crystal & symmetry & case & method & remark & result \\
\hline
pristine α-Al$_{2}$O$_{3}$(0001) & - & N atom (bonded to H and 2 C, and to Al of the surface) of intact adsorbed HNEtMe, adsorbed at an areal density of 0.73/nm² & r2SCAN ΔSCF on r2SCAN+rVV10 geometries & not checked against measurements & core-level N 1s binding-energy shift (relative to N bonded to H and 2 C in gaseous HNEtMe) 1.43 eV; initial-state part of the N 1s shift (relative to N bonded to H and 2 C in gaseous HNEtMe) 2.50 eV; final-state (screening) part of the N 1s shift (relative to N bonded to H and 2 C in gaseous HNEtMe) -1.07 eV \\
the gas-phase protolysis Si(CH3)4 + HI → SiI(CH3)3 + CH4 & - & - & CCSD(T)//ωB97X-D3(BJ) & - & reaction enthalpy at 298 K -99.1 kJ/mol \\
baddeleyite-type hafnium oxide & - & titanium–silicon complex (TiHf–SiHf), charge -1, spin 1/2, about C1 symmetry, nucleus: O with 1 Ti at 2.01 Å and 2 Hf at 2.06 to 2.10 Å, 2.01 Å from the atom with the most spin & HSE06 hybrid DFT & - & isotropic ¹⁷O hyperfine coupling a 4.40 MHz; axial ¹⁷O hyperfine coupling b (A∥ = a + 2b) -2.19 MHz; quadrupole coupling eQVzz/h of ¹⁷O -1.16 MHz; field-gradient asymmetry η 0.28; net spin on the atom (in its Voronoi cell) 0.011 electrons; net s spin on the atom (in its PAW sphere) -0.001 electrons \\
V_Ga + H near the interface of Al$_{0.25}$Ga$_{0.75}$N strained to the in-plane lattice of GaN(0001) & - & 4.2 Å into the Al0.25Ga0.75N from interface 1, the Ga face, (0001), of GaN against Al0.25Ga0.75N & HSE06 hybrid DFT & one site in one model; a metastable level; the defect moves or rebonds away from this site; this method missed its lab check & transition level above valence band of GaN (+4/+3) 0.57 eV; transition level above valence band of GaN (+3/+2) 1.32 eV \\
Zn diffusion along the Σ13 (31-40)[0001] symmetric tilt grain boundary in hcp Ru & - & - & GGA-PBEsol & the same calculation in r2SCAN missed its lab check & energy of the substitutional Zn above the most stable state of Zn there 0.00 eV; energy of the pair of substitutional Zn and a vacancy on Ru sites above the most stable state of Zn there 1.27 eV; energy of the Zn interstitial or interstitialcy above the most stable state of Zn there 1.85 eV \\
molybdenum & Im-3m & random substitution of molybdenum by germanium, 12.0 defects per 100 lattice sites & GGA-PBEsol & - & density of states at the Fermi level 0.59 states/(eV atom) \\
reaction Ni(tmeda)Cl* + AlH(CH3)2Cl* → Ni(tmeda)(CH3)Cl* + AlH(CH3)Cl* on Al-terminated Ni2Al3(10-11) & - & tmeda: tetramethylethylenediamine & optB88-vdW//rev-vdW-DF2 & the same calculation in rev-vdW-DF2 missed its lab check; the barrier may be far too high, as the path may not begin at the reactant's lowest pose & activation barrier from the separately adsorbed reactants 1.91 eV \\
the aqueous cleavage of the Si-C bond of Si(OH)2F-CH3 (a cluster model of a low-k organosilicate) by HF with H3O⁺ & - & 3 further explicit waters, etchant at 1 mol/L, its parts already together, associative path & B3LYP-D4/C-PCM & this method missed its lab check & Gibbs energy rise at 25 °C (between the two points that set ωB97M-V's barrier) 165.9 kJ/mol \\